Computed values

compound  space group  system  functional  remark  result  measured
orthorhombic Pb₂Ge₃  No. 74  in the unit cell of Sn₂Ge₃  LDA  -  average DOS within approximately ±0.2 eV of the Fermi level 0.133 states/eV per atom  -
orthorhombic LaCeIr₂Ga₆  No. 38  under biaxial strain of +2% in the (001) plane, other dimensions fixed  GGA-PBEsol  -  average DOS within approximately ±0.2 eV of the Fermi level 1.065 states/eV per atom; strain energy E_s 9.469 meV/atom; mean in-plane stress (negative in compression) 3.655 GPa  -
trigonal Ti₂SSe₂Te  No. 156  -  LDA  -  average DOS within approximately ±0.2 eV of the Fermi level 0.408 states/eV per atom  -
tetragonal Mn₃Ge  No. 139  under biaxial strain of +1% in the (100) plane, other dimensions fixed  EV93  not the ground state  average DOS within approximately ±0.2 eV of the Fermi level 0.535 states/eV per atom; mean Fermi speed 2.937 10⁵ m/s; spin polarisation of the electronic states near the Fermi level -33.25 %; maximum atom-resolved spin moment 2.064 μB  unstrained Mn3Ge (D0_22, I4/mmm): ordered moment 1.7 μB (for Mn, 298 K, composition Mn3.4Ge, site II, alternative solution)
tetragonal SrSn₄  No. 139  -  LDA  -  average DOS within approximately ±0.2 eV of the Fermi level 0.488 states/eV per atom  -
inverse Heusler Fe₂CoSi  -  -  r²SCAN+SOC  -  average DOS within approximately ±0.2 eV of the Fermi level 0.521 states/eV per atom; maximum atom-resolved spin moment 2.782 μB; largest orbital moment magnitude on any atom 0.036 μB  -
tetragonal Au₂AgZn  No. 123  -  r²SCAN+D3(BJ)-ATM  -  average DOS within approximately ±0.2 eV of the Fermi level 0.251 states/eV per atom; mean Fermi speed 12.10 10⁵ m/s  -
tetragonal Zr₄Cu  No. 139  -  HSE  -  average DOS within approximately ±0.2 eV of the Fermi level 0.747 states/eV per atom  -